Relaxed structures from a DFT study of these cases:
- C on O's site with added H near the interface of amorphous HfO2 on amorphous In3GaZn2O8
- C on O's site near the interface of amorphous HfO2 on amorphous In3GaZn2O8

They can include metastable forms and reference structures, such as a clean host or a free molecule. Learned potentials proposed many of the starting structures, and made any amorphous part.

A periodic cell (CGa10HHf40In30O159Zn20, charge +2, net moment 1 μB), relaxed in r2SCAN:
261
Lattice="11 0 0 0 11 0 0 0 26.6804" pbc="T T T"
O 4.364 5.739 0.329
In 1.729 9.246 0.273
O 5.067 0.008 0.524
Ga 0.85 4.072 0.746
O 3.485 8.262 0.73
In 9.643 1.823 0.946
O 10.52 5.384 0.91
Zn 5.045 1.877 1.073
O 0.421 7.772 1.133
O 7.005 5.307 1.427
Zn 6.918 7.398 1.427
O 7.428 9.638 1.48
O 8.869 7.339 1.607
In 9.631 9.386 1.794
O 0.593 2.604 1.924
O 0.715 10.196 1.929
In 1.886 0.939 1.991
O 1.952 5.045 1.985
In 4.854 9.509 1.965
In 3.659 6.506 2.099
Zn 7.216 0.418 2.218
In 8.889 5.252 2.321
O 3.567 2.153 2.428
Zn 5.912 4.119 2.434
Ga 0.742 6.445 2.415
O 9.242 0.4 2.474
O 6.418 2.273 2.478
O 9.149 3.191 2.755
O 5.387 7.613 2.768
O 3.129 10.403 2.976
Zn 3.017 3.798 3.288
O 2.127 7.318 3.323
O 4.593 5.02 3.468
O 5.785 10.716 3.536
O 10.521 5.886 3.671
In 1.557 9.227 3.749
Zn 4.247 0.87 3.836
Zn 7.744 2.408 3.91
O 10.281 9.08 3.911
In 10.985 3.391 3.973
O 7.906 5.622 4.227
O 0.693 1.28 4.283
In 9.959 0.123 4.506
In 5.756 6.573 4.639
In 9.234 7.366 4.64
O 1.849 3.911 4.803
O 8.009 0.666 4.905
O 7.274 8.07 4.933
In 6.623 9.932 5.296
O 3.512 1.349 5.506
O 7.024 3.077 5.616
O 9.775 3.628 5.648
Ga 8.077 4.625 5.819
O 3.847 6.896 5.766
O 1.846 9.238 5.836
In 1.534 1.196 6.237
In 2.589 5.249 6.201
O 6.298 5.454 6.302
O 4.755 9.695 6.402
O 9.902 7.894 6.543
O 10.641 0.07 6.551
Ga 3.365 8.451 6.608
Zn 5.463 3.559 6.805
Ga 4.269 0.42 6.915
In 7.642 1.441 6.86
Zn 0.248 9.206 6.966
O 7.46 10.379 7.186
O 5.598 1.564 7.445
O 3.786 4.169 7.469
O 8.773 5.256 7.475
O 0.991 5.487 7.483
In 10.537 3.951 7.662
O 2.718 0.333 7.886
Ga 9.138 7.007 7.907
O 0.795 2.249 7.967
O 9.015 2.306 8.09
Zn 6.338 6.05 8.068
O 2.912 8.083 8.418
In 10.279 0.622 8.623
O 7.524 7.532 8.697
O 6.304 4.093 8.761
O 0.448 9.767 8.893
Zn 1.387 6.654 8.981
In 6.964 9.601 8.998
O 10.38 6.983 9.278
Zn 5.439 1.331 9.435
Zn 2.07 2.042 9.393
In 4.309 4.412 9.504
In 2.577 9.915 9.481
O 4.987 10.408 9.577
In 7.999 3.432 9.704
O 5.27 6.421 9.676
O 8.984 10.062 9.689
O 3.944 2.411 9.895
O 9.977 4.183 9.9
O 7.228 1.506 10.046
O 2.659 5.586 10.217
Ga 10.482 8.774 10.255
O 10.206 1.345 10.626
In 3.69 7.339 10.647
O 2.162 0.496 10.731
O 1.296 7.909 10.731
Ga 9.792 5.902 10.806
In 6.956 7.06 10.894
O 6.64 9.093 11.101
O 1.612 2.985 11.227
O 7.982 5.28 11.21
In 8.445 0.41 11.275
O 9.131 7.666 11.287
O 3.489 9.167 11.524
Ga 5.128 10.086 11.566
In 10.58 3.111 11.813
Zn 0.629 0.401 11.853
In 3.483 1.868 11.93
O 10.76 9.664 12.032
O 4.135 3.998 12.117
In 2.112 4.789 12.133
O 10.884 5.266 12.188
O 5.345 0.828 12.256
O 8.234 2.77 12.331
O 5.233 6.808 12.369
H 6.238 2.649 12.61
In 1.339 8.332 12.785
C 7.168 3.093 12.988
Ga 5.185 5.098 13.093
In 9.089 8.685 13.106
O 8.031 10.552 13.08
O 10.748 1.495 13.204
Zn 7.795 5.109 13.265
O 2.236 6.449 13.442
O 2.586 0.939 13.581
O 5.242 9.768 13.637
O 1.185 3.843 13.93
O 7.683 7.238 13.851
O 10.671 7.559 13.933
Zn 5.85 7.934 13.915
Hf 6.347 0.383 14.24
Zn 3.413 10.325 14.337
O 9.286 4.672 14.402
Hf 0.13 5.632 14.407
Hf 1.192 1.97 14.737
O 2.291 8.732 14.653
Zn 9.771 0.696 14.781
O 4.515 5.234 14.829
O 5.234 1.989 15.053
Hf 3.146 6.955 15.345
O 8.048 0.399 15.421
O 0.488 10.92 15.381
Zn 8.393 6.752 15.614
O 4.935 7.906 15.634
O 10.439 2.404 15.712
Hf 5.811 3.874 15.816
O 1.601 5.781 15.95
O 5.761 10.75 16.118
O 2.505 2.425 16.219
O 7.521 2.812 16.348
O 7.008 5.43 16.317
O 10.103 5.992 16.268
O 3.095 10.746 16.272
Hf 9.286 3.9 16.411
Hf 1.369 9.724 16.701
Hf 4.32 1.216 16.835
O 7.677 7.992 16.953
O 2.507 7.842 17.241
Hf 5.81 8.931 17.173
Hf 7.812 0.956 17.348
O 4.739 3.461 17.341
O 10.818 8.31 17.385
O 0.124 4.104 17.614
Hf 0.689 6.445 17.709
O 9.498 10.708 17.666
Hf 1.986 3.336 17.921
O 8.641 4.663 18.19
O 5.949 1.285 18.283
O 9.229 2.085 18.293
Hf 7.092 6.014 18.325
Hf 9.052 8.83 18.328
O 5.332 7.386 18.393
O 4.5 9.898 18.497
O 7.219 10.029 18.475
O 1.304 10.678 18.472
O 3.386 1.913 18.648
O 2.21 5.165 18.75
O 0.907 2.13 19.131
Hf 10.49 0.57 19.258
O 6.012 4.819 19.338
Hf 3.638 8.149 19.398
Hf 5.269 3 19.473
Hf 10.047 3.686 19.451
O 10.693 5.884 19.506
O 8.343 7.199 19.453
O 1.518 7.712 19.714
O 10.026 9.486 19.99
Hf 5.908 10.689 20.021
Hf 2.518 0.684 20.08
O 6.856 2.436 20.503
O 4.537 1.038 20.705
O 9.84 1.95 20.73
O 8.705 4.524 20.717
Hf 1.542 5.776 20.667
O 3.648 6.574 20.666
O 2.733 9.713 20.724
O 5.089 9.026 20.888
O 0.657 0.183 21.008
O 0.495 3.998 21.039
O 4.316 3.69 21.148
Hf 9.303 6.363 21.136
Hf 0.722 9.075 21.192
O 7.351 10.641 21.352
O 2.321 1.929 21.705
O 0.119 6.988 21.874
Hf 7.514 3.483 22.007
Hf 0.34 2.144 22.098
O 8.041 7.621 22.081
Hf 4.418 5.495 22.238
O 6.431 5.198 22.392
O 2.276 5.636 22.55
Hf 3.918 9.134 22.597
Hf 4.168 2.145 22.66
Hf 8.223 9.534 22.662
O 1.978 8.565 22.816
O 10.238 9.404 22.789
O 4.221 0.03 23.108
O 8.883 5.368 23.075
O 6.208 2.353 23.251
O 8.913 2.615 23.289
O 4.819 7.371 23.273
O 4.048 4.044 23.63
O 0.621 0.669 23.727
O 0.457 3.25 23.821
Hf 7.284 6.586 23.805
Hf 1.367 6.87 23.841
O 7.296 8.645 24.263
O 8.63 10.921 24.255
Hf 9.742 4.204 24.55
O 3.226 1.823 24.557
Hf 7.535 1.703 24.692
Hf 10.523 10.245 24.692
O 6.146 0.182 24.931
O 10.95 5.905 24.909
O 3.755 9.194 24.852
O 5.774 5.793 24.993
O 2.82 6.301 25.059
O 0.601 8.498 25.243
Hf 4.14 0.111 25.266
Hf 1.193 1.886 25.276
O 8.066 3.503 25.507
O 8.424 6.256 25.496
Hf 3.873 4.31 25.601
Hf 4.505 7.379 25.591
Hf 7.301 9.878 26.075
O 10.861 0.554 26.207
O 10.62 3.114 26.202
O 9.306 9.141 26.222
O 5.311 3.142 26.346
O 2.191 3.495 26.294
Zn 6.776 4.687 26.302
Hf 10.05 7.106 26.358
O 2.398 0.303 26.52
O 6.056 8.285 26.556
O 7.939 0.948 26.654

A periodic cell (CGa10HHf40In30O159Zn20, charge +2, net moment 1 μB), relaxed in r2SCAN:
261
Lattice="11 0 0 0 11 0 0 0 26.6804" pbc="T T T"
O 4.337 5.74 0.337
In 1.724 9.259 0.282
O 5.073 0.011 0.527
O 3.47 8.261 0.74
Ga 0.829 4.092 0.754
O 10.502 5.401 0.914
In 9.625 1.836 0.964
Zn 5.063 1.887 1.07
O 0.407 7.787 1.14
O 6.988 5.308 1.442
Zn 6.907 7.401 1.436
O 7.42 9.648 1.49
O 8.855 7.347 1.604
In 9.619 9.397 1.809
O 0.574 2.619 1.92
O 0.705 10.208 1.929
In 1.869 0.954 1.996
O 1.935 5.05 2.001
In 4.861 9.503 1.966
In 3.657 6.503 2.122
Zn 7.215 0.423 2.245
In 8.876 5.267 2.33
O 3.558 2.166 2.393
Ga 0.733 6.461 2.418
O 9.23 0.409 2.495
O 6.393 2.267 2.526
Zn 5.918 4.119 2.471
O 9.127 3.202 2.757
O 5.385 7.608 2.777
O 3.133 10.413 2.947
Zn 3.009 3.792 3.28
O 2.119 7.325 3.325
O 4.585 5.011 3.489
O 5.799 10.707 3.542
O 10.515 5.895 3.675
In 1.565 9.243 3.738
Zn 4.278 0.886 3.778
Zn 7.755 2.398 3.942
O 10.286 9.085 3.91
In 10.967 3.403 3.962
O 7.899 5.626 4.235
O 0.674 1.287 4.255
In 9.959 0.115 4.531
In 5.786 6.575 4.655
In 9.252 7.372 4.665
O 1.843 3.867 4.804
O 7.297 8.085 4.911
O 8.026 0.685 4.96
In 6.654 9.943 5.309
O 3.505 1.355 5.432
O 7.072 3.084 5.644
O 9.798 3.664 5.654
O 3.863 6.874 5.714
Ga 8.099 4.647 5.839
O 1.887 9.218 5.808
In 1.548 1.296 6.189
In 2.594 5.251 6.153
O 6.316 5.483 6.346
O 4.762 9.688 6.356
O 10.723 0.056 6.543
O 9.925 7.945 6.549
Ga 3.398 8.422 6.567
Zn 5.485 3.566 6.704
Ga 4.255 0.41 6.822
In 7.637 1.442 6.959
Zn 0.339 9.184 6.975
O 7.484 10.364 7.193
O 5.56 1.559 7.379
O 3.793 4.1 7.365
O 8.804 5.329 7.457
O 1.03 5.519 7.459
In 10.558 3.988 7.67
O 2.743 0.373 7.859
O 0.852 2.294 7.934
Ga 9.156 7.075 7.922
O 9.087 2.318 8.101
Zn 6.479 6.035 8.146
O 2.953 8.043 8.361
In 10.342 0.571 8.571
O 6.381 4.035 8.711
O 7.556 7.572 8.747
Zn 1.462 6.671 8.945
O 0.562 9.697 8.907
In 7.038 9.684 9.054
Zn 2.174 1.981 9.288
In 4.393 4.418 9.338
O 10.41 7.013 9.284
Zn 5.382 1.299 9.358
In 2.706 9.874 9.422
O 4.93 10.376 9.589
O 7.251 1.193 9.688
O 9.09 10.027 9.705
In 8.02 3.345 9.759
O 10.064 4.22 9.824
O 5.332 6.378 9.794
O 3.985 2.462 9.943
O 2.769 5.451 10.154
Ga 10.503 8.759 10.236
O 10.382 1.216 10.534
O 2.234 0.466 10.674
Ga 9.766 5.896 10.773
In 3.728 7.24 10.812
O 1.413 7.675 10.76
In 7.015 7.098 11.019
O 7.989 5.265 11.142
O 6.705 9.168 11.116
In 8.464 0.532 11.232
O 1.69 2.935 11.308
O 9.175 7.663 11.341
O 3.495 9.164 11.549
In 10.53 3.01 11.65
Ga 5.157 10.08 11.557
Zn 0.696 0.36 11.815
O 8.402 2.685 11.812
In 3.458 1.724 11.898
H 5.773 2.478 12.02
In 1.882 4.845 11.96
O 10.943 9.592 12.01
O 5.479 0.867 12.174
O 5.263 3.33 12.154
O 10.81 5.2 12.187
O 5.429 7.087 12.508
In 1.519 8.287 12.739
Zn 7.814 4.231 12.95
O 2.915 6.353 12.949
In 9.264 8.795 13.109
O 8.159 10.701 13.074
O 10.822 1.489 13.157
C 5.8 4.13 13.158
Ga 4.642 5.675 13.417
O 2.588 0.953 13.605
O 5.198 9.931 13.663
O 10.859 7.452 13.807
O 1.245 3.967 13.953
Zn 5.981 8.207 14.026
O 7.812 7.783 14.089
Hf 6.393 0.438 14.258
O 9.098 4.616 14.359
Hf 10.942 5.556 14.393
Zn 3.391 10.361 14.413
O 2.344 8.679 14.629
Zn 9.754 0.725 14.676
Hf 1.162 2.06 14.698
O 5.174 1.96 15.015
O 4.348 5.516 15.259
O 8.087 0.374 15.442
O 0.467 10.977 15.405
O 10.396 2.488 15.62
Zn 8.263 6.755 15.575
Hf 5.722 3.912 15.702
Hf 3.168 7.163 15.706
O 4.962 8.135 15.681
O 1.472 6.018 15.827
O 2.442 2.421 16.233
O 9.954 5.955 16.229
O 5.829 10.837 16.193
O 7.415 2.78 16.278
O 6.984 5.398 16.295
O 3.068 10.74 16.33
Hf 9.141 3.879 16.404
Hf 1.282 9.826 16.777
Hf 4.322 1.24 16.861
O 7.629 7.954 17.074
Hf 7.771 0.934 17.344
O 4.711 3.408 17.281
Hf 5.825 9.006 17.274
O 2.537 7.985 17.421
O 10.786 8.293 17.397
O 0.075 4.146 17.571
Hf 0.529 6.365 17.652
O 9.493 10.708 17.691
Hf 1.946 3.342 17.924
O 9.185 2.122 18.241
O 8.584 4.681 18.194
O 5.926 1.314 18.332
Hf 7.054 6.053 18.311
O 5.268 7.431 18.413
Hf 9.032 8.832 18.376
O 7.231 10.078 18.545
O 1.252 10.74 18.523
O 4.499 9.976 18.562
O 3.342 1.95 18.678
O 2.127 5.224 18.678
O 0.837 2.181 19.132
Hf 10.431 0.604 19.292
O 5.935 4.861 19.295
Hf 10.001 3.717 19.443
Hf 5.232 3.044 19.464
O 10.638 5.916 19.503
O 8.3 7.204 19.496
Hf 3.601 8.221 19.453
O 1.491 7.783 19.821
O 9.989 9.516 20.031
Hf 2.479 0.743 20.133
Hf 5.888 10.77 20.082
O 6.804 2.476 20.522
O 3.619 6.586 20.641
O 4.49 1.089 20.748
O 9.775 1.997 20.721
O 8.662 4.543 20.715
Hf 1.507 5.833 20.655
O 2.702 9.787 20.778
O 5.066 9.087 20.938
O 0.602 0.239 21.034
O 0.445 4.04 21.034
O 4.274 3.727 21.144
Hf 9.264 6.376 21.167
Hf 0.689 9.119 21.244
O 7.333 10.698 21.41
O 2.268 1.984 21.742
O 0.079 7.004 21.896
Hf 7.489 3.511 22.026
Hf 0.275 2.196 22.117
O 8.014 7.644 22.11
Hf 4.386 5.53 22.228
O 6.399 5.226 22.393
O 2.246 5.672 22.534
Hf 3.893 9.176 22.641
Hf 4.138 2.194 22.676
Hf 8.195 9.556 22.697
O 1.955 8.592 22.849
O 10.209 9.421 22.826
O 4.182 0.077 23.137
O 8.84 5.372 23.082
O 6.183 2.388 23.268
O 8.905 2.631 23.295
O 4.788 7.394 23.283
O 4.02 4.088 23.628
O 0.58 0.707 23.742
O 0.437 3.292 23.833
Hf 7.249 6.606 23.822
Hf 1.342 6.886 23.849
O 7.259 8.666 24.287
O 8.608 10.941 24.283
O 3.209 1.876 24.582
Hf 9.715 4.232 24.571
Hf 7.513 1.724 24.705
Hf 10.501 10.269 24.722
O 6.128 0.208 24.935
O 10.924 5.928 24.918
O 3.751 9.225 24.875
O 5.75 5.81 25.009
O 2.796 6.318 25.061
Hf 4.122 0.151 25.283
Hf 1.168 1.914 25.286
O 0.581 8.519 25.259
O 8.037 3.527 25.509
O 8.405 6.273 25.5
Hf 3.853 4.318 25.605
Hf 4.479 7.392 25.609
Hf 7.27 9.902 26.095
O 10.846 0.578 26.232
O 10.591 3.132 26.207
O 9.282 9.162 26.234
O 5.299 3.145 26.335
O 2.162 3.527 26.298
Zn 6.746 4.7 26.317
Hf 10.028 7.13 26.369
O 2.382 0.323 26.522
O 6.033 8.297 26.579
O 7.913 0.976 26.672

A periodic cell (CGa10HHf40In30O159Zn20, charge +2, net moment 1 μB), relaxed in r2SCAN:
261
Lattice="11 0 0 0 11 0 0 0 26.6804" pbc="T T T"
O 4.319 5.802 0.32
In 1.717 9.307 0.284
O 5.1 0.023 0.502
O 3.473 8.31 0.717
Ga 0.817 4.129 0.758
O 10.47 5.418 0.87
In 9.617 1.863 0.987
Zn 5.092 1.894 1.105
O 0.408 7.808 1.118
O 6.999 5.332 1.424
Zn 6.899 7.423 1.435
O 7.401 9.697 1.491
O 8.847 7.375 1.572
In 9.603 9.413 1.811
O 0.58 2.647 1.912
O 0.687 10.244 1.903
In 1.865 0.987 2.039
O 1.933 5.094 1.972
In 4.857 9.538 1.98
In 3.662 6.534 2.131
In 8.883 5.268 2.329
Zn 7.224 0.418 2.382
O 3.582 2.171 2.422
Ga 0.738 6.495 2.415
O 9.232 0.42 2.491
O 6.439 2.276 2.533
Zn 5.968 4.121 2.476
O 9.139 3.202 2.754
O 5.383 7.634 2.753
O 3.123 10.434 2.926
Zn 3.042 3.824 3.272
O 2.119 7.378 3.289
O 4.615 5.029 3.44
O 10.506 5.923 3.642
O 5.768 10.711 3.568
In 1.529 9.28 3.707
Zn 4.243 0.88 3.849
O 10.263 9.079 3.886
Zn 7.781 2.432 4.001
In 0.011 3.375 3.98
O 0.715 1.242 4.239
O 7.892 5.573 4.234
In 9.945 0.117 4.524
In 5.785 6.554 4.658
In 9.239 7.354 4.659
O 1.87 3.946 4.758
O 7.292 8.073 4.818
O 8.004 0.659 4.951
In 6.643 9.908 5.322
O 3.51 1.295 5.522
O 9.798 3.601 5.618
O 3.84 6.862 5.624
O 7.065 3.039 5.712
O 1.87 9.299 5.752
Ga 8.088 4.605 5.861
In 1.563 1.06 6.222
In 2.627 5.227 6.212
O 4.757 9.641 6.318
O 6.328 5.475 6.351
O 9.918 7.84 6.547
Ga 3.363 8.409 6.487
O 10.687 10.958 6.491
Zn 5.501 3.501 6.84
Ga 4.266 0.329 6.923
In 7.624 1.354 7.011
Zn 0.337 9.075 6.954
O 7.497 10.266 7.195
O 5.565 1.491 7.431
O 3.844 4.168 7.469
O 8.832 5.198 7.47
O 1.045 5.441 7.488
In 10.62 3.883 7.643
O 2.746 0.202 7.93
O 0.896 2.161 7.916
Ga 9.172 6.938 7.925
O 9.135 2.246 8.062
Zn 6.379 5.96 8.172
O 2.835 7.975 8.199
In 10.361 0.497 8.518
O 7.561 7.432 8.742
O 6.362 3.994 8.77
O 0.509 9.669 8.831
Zn 1.524 6.605 8.996
In 7.042 9.514 9.054
Zn 2.188 1.781 9.346
O 10.422 6.917 9.273
Zn 5.434 1.16 9.455
In 4.338 4.344 9.503
In 2.645 9.627 9.501
O 5.001 10.201 9.516
O 7.319 1.144 9.613
In 8.062 3.299 9.715
O 9.058 9.909 9.71
O 10.12 4.144 9.782
O 4.024 2.342 9.898
O 5.327 6.282 9.882
Ga 10.531 8.688 10.205
O 2.713 5.513 10.28
O 10.5 1.08 10.481
O 1.324 7.894 10.647
O 2.392 0.281 10.783
Ga 9.874 5.794 10.772
In 7.074 6.902 10.992
In 8.56 0.486 11.134
O 1.703 2.802 11.206
O 8.089 5.12 11.173
O 6.659 8.911 11.163
In 3.887 6.949 11.264
O 9.194 7.529 11.342
In 10.653 2.923 11.537
Ga 5.13 9.918 11.466
O 3.555 8.927 11.566
O 8.572 2.571 11.711
Zn 0.784 0.281 11.804
In 3.618 1.776 11.929
O 5.462 0.656 12.028
O 10.857 9.586 12.029
In 2.086 4.628 12.13
O 10.956 5.133 12.175
O 4.073 3.911 12.256
O 5.523 6.49 12.698
In 1.395 8.223 12.706
Zn 8.011 4.043 12.898
In 9.217 8.719 13.045
O 8.187 10.638 12.966
O 10.894 1.416 13.153
O 2.624 6.468 13.225
Ga 5.037 4.84 13.484
O 5.22 9.728 13.623
O 2.792 1.013 13.718
O 6.177 2.2 13.938
C 6.45 3.535 13.944
O 10.754 7.414 13.856
Hf 6.544 0.229 13.992
O 1.307 3.839 14.016
Zn 5.882 7.921 13.989
Hf 0.036 5.5 14.343
O 7.762 8.015 14.258
Zn 3.427 10.249 14.289
O 9.249 4.595 14.373
O 2.213 8.712 14.603
Zn 9.759 0.737 14.66
Hf 1.205 1.943 14.698
H 5.105 2.158 15.025
O 4.357 5.332 15.22
O 8.082 0.373 15.408
Hf 3.085 7.004 15.378
O 0.435 10.921 15.388
Zn 8.499 6.895 15.533
O 10.383 2.455 15.65
O 4.873 7.985 15.687
O 4.693 2.429 15.903
O 1.507 5.825 15.88
O 5.763 10.91 16.127
Hf 5.795 4.163 16.177
O 7.137 5.606 16.219
O 10.032 5.971 16.249
O 3.066 10.498 16.246
O 2.24 2.146 16.448
Hf 9.201 3.902 16.377
O 7.422 2.854 16.45
Hf 1.244 9.729 16.706
Hf 4.112 0.896 17.096
O 7.588 7.943 17.115
Hf 5.771 9.008 17.145
Hf 7.727 0.973 17.288
O 2.401 7.835 17.283
O 10.713 8.316 17.397
Hf 0.6 6.445 17.642
O 10.971 4.133 17.655
O 9.438 10.735 17.702
Hf 1.787 3.329 17.943
O 5.614 4.521 18.224
O 8.496 4.731 18.21
Hf 7.065 6.156 18.227
O 9.18 2.115 18.295
O 5.905 1.342 18.389
O 5.285 7.491 18.439
Hf 8.992 8.88 18.387
O 4.421 10.062 18.455
O 7.157 10.076 18.496
O 1.28 10.754 18.467
O 3.421 2.152 18.703
O 2.104 5.197 18.721
O 0.876 2.15 19.223
Hf 10.419 0.621 19.279
Hf 3.56 8.229 19.425
Hf 9.881 3.746 19.476
O 10.621 5.984 19.5
O 8.241 7.245 19.509
Hf 5.249 2.994 19.581
O 1.492 7.81 19.796
O 9.974 9.549 20.034
Hf 5.886 10.738 20.044
Hf 2.456 0.808 20.139
O 6.889 2.746 20.53
Hf 1.47 5.84 20.639
O 3.629 6.625 20.633
O 4.538 1.156 20.729
O 9.767 2.007 20.742
O 8.595 4.656 20.714
O 2.702 9.839 20.745
O 5.028 9.103 20.871
O 0.619 0.269 21.035
O 0.375 4.082 21.038
O 4.345 3.848 21.151
Hf 9.264 6.456 21.156
Hf 0.69 9.159 21.235
O 7.32 10.757 21.362
O 2.284 2.054 21.733
O 0.077 7.067 21.896
Hf 0.26 2.237 22.128
O 8.034 7.719 22.116
Hf 7.51 3.676 22.15
Hf 4.337 5.634 22.309
O 6.364 5.364 22.366
O 2.211 5.713 22.521
Hf 3.882 9.243 22.628
Hf 4.144 2.251 22.703
Hf 8.207 9.639 22.678
O 1.959 8.649 22.83
O 10.219 9.477 22.811
O 4.189 0.139 23.115
O 8.793 5.393 23.081
O 6.192 2.467 23.255
O 8.947 2.689 23.305
O 4.793 7.488 23.269
O 4.003 4.129 23.64
O 0.587 0.754 23.738
O 0.454 3.341 23.836
Hf 7.232 6.708 23.834
Hf 1.32 6.948 23.844
O 8.627 0.013 24.241
O 7.256 8.764 24.258
O 3.219 1.918 24.578
Hf 9.736 4.272 24.59
Hf 7.533 1.763 24.706
Hf 10.499 10.314 24.724
O 6.13 0.275 24.913
O 10.907 5.984 24.897
O 3.742 9.284 24.853
O 5.725 5.861 24.981
O 2.801 6.369 25.012
O 0.582 8.569 25.245
Hf 4.125 0.196 25.291
Hf 1.169 1.946 25.298
O 8.01 3.599 25.466
O 8.385 6.354 25.48
Hf 3.844 4.361 25.627
Hf 4.462 7.454 25.625
Hf 7.253 9.968 26.111
O 10.853 0.607 26.228
O 10.573 3.147 26.2
O 9.267 9.216 26.22
O 2.144 3.574 26.287
Zn 6.724 4.751 26.304
O 5.273 3.187 26.371
Hf 10.009 7.177 26.373
O 2.391 0.376 26.52
O 6.058 8.318 26.541
O 7.937 1.026 26.63
